First-principles data

HSE03 gives monoclinic CdZn₇S₂Se₂Te₄ [Pm] (remark: doubtful: it includes the strain energy of another functional's geometry) a mixing energy relative to Cd₄SSeTe₂ and Zn₄SSeTe₂ in the R3m structure of 7.202 meV/atom.

r²SCAN gives monoclinic Cd₂Zn₂SSeTe₂ [Pm] (remark: doubtful: it includes the strain energy of another functional's geometry) a mixing energy relative to Cd₄SSeTe₂ and Zn₄SSeTe₂ in the R3m structure of 13.93 meV/atom.